DFT results

Fe2La5B6 (space group R-3m) was studied in r²SCAN+rVV10, with independent particles, where its film extinction coefficient at 193 nm equals 1.85, its film n at 193 nm equals 1.24 and its thickness giving an optical density (OD) of 3 at a wavelength of 193 nm equals 60 nm.

InCd11 (space group Amm2) was studied in r²SCAN, with independent particles, where its film extinction coefficient at 193 nm equals 1.38 and its film n at 193 nm equals 0.14.

fluorite-type radium fluoride was studied in r²SCAN with the gap of HSE06, with independent particles, where its film extinction coefficient at 193 nm equals 0.00 and its film n at 193 nm equals 1.63.

Within r²SCAN with the gap of HSE06, with independent particles, orthorhombic aluminum molybdate is found to have a film extinction coefficient at 193 nm of 1.18 and a film n at 193 nm of 2.24.

Within r²SCAN, with independent particles, Zn3Ba2Si (space group Fmmm) is found to have a film extinction coefficient at 193 nm of 1.69 and a film n at 193 nm of 0.91.

Within r²SCAN with the gap of HSE06, with independent particles, Pd3NiCaO8 (space group R-3m) is found to have a film extinction coefficient at 193 nm of 1.70, a film n at 193 nm of 1.97 and a thickness giving an optical density (OD) of 3 at a wavelength of 193 nm of 62 nm.

Within r²SCAN, with independent particles, Zr8Mg (space group I4/mmm) is found to have a film extinction coefficient at 193 nm of 1.83, a film n at 193 nm of 0.85 and a thickness giving an optical density (OD) of 3 at a wavelength of 193 nm of 63 nm.

SrBiO3 (space group P21/c) was studied in r²SCAN with the gap of HSE06, with independent particles, where its film extinction coefficient at 193 nm equals 0.81 and its film n at 193 nm equals 2.33.